Calculated properties

PBEsol against the same structure relaxed again run on alpha-GeTe (space group R3m), compare: structure finished: energy in PBEsol above the lower structure in its try's report = -13 meV per atom